First-principles data

Q: What does DFT-HSE06 give for In3As2Sb(110) surface (Cmc21) (13.0 Å film) (remark: doubtful: it includes the strain energy of another functional's geometry)?
A: The surface energy is 0.41 J/m².